First-principles data

Task: estimate the transition-state theory on HSE06-D3(BJ)//r2SCAN+rVV10 result for the reaction Ru(dmbd)(CO)3 → Ru(dmbd)(CO)2* + CO (Ru(dmbd)(CO)3 = tricarbonyl(2,3-dimethylbutadiene)ruthenium) on a-TiO2 (4.1 OH/nm²) (surface cell area 1.46 nm², p = 10 Pa) (remark: not checked against measurements; one patch of a glass that a learned potential made; with estimated vibrations).
Answer: Ea,des of the gaseous product at 250 °C (Arrhenius) 0.28 eV and log10 of the desorption rate constant of the gaseous product in s⁻¹ at 250 °C 10.7

Task: estimate the optB88-vdW//r2SCAN+rVV10 result for the reaction HfCl4 → HfCl3* + Cl* at a full inhibitor layer of butyl(dimethylamino)dimethylsilane (bound by SiMe2(nBu)(NMe2) → SiC8H20N* + ½ H2; 1.3 per nm²) on Cu (111), bare (cell footprint 1.48 nm²) (remark: not checked against measurements).
Answer: ΔE_rxn (separated reactants → adsorbed products) -0.61 eV

Task: estimate the transition-state theory on HSE06-D3(BJ)//r2SCAN+rVV10 result for the reaction O-H* + MoO2(acac)2 → O-MoO(OH)(acac)2* (MoO2(acac)2 = bis(acetylacetonato)dioxomolybdenum) on (0001) surface of β-Si3N4 with 6.0 OH and 6.0 NH groups per square nanometre (surface cell area 1.50 nm², p = 10 Pa) (remark: r2SCAN+rVV10 missed its lab check on sticking probabilities; a higher saddle may lie on the way; an unconfirmed saddle; from a constrained structure, not a true saddle; the slab has a lower form; with estimated vibrations).
Answer: log10 of the rate constant from the adsorbed state in s⁻¹ at 250 °C -1.4

Q: What does r2SCAN+rVV10//rev-vdW-DF2 give for adsorbed BN on Rh(111) (remark: the same calculation in rev-vdW-DF2 missed its lab check; the slab's lower magnetic state isn't used)?
A: The formation energy (gas-phase references: BH3, NH3, H2) is -0.74 eV.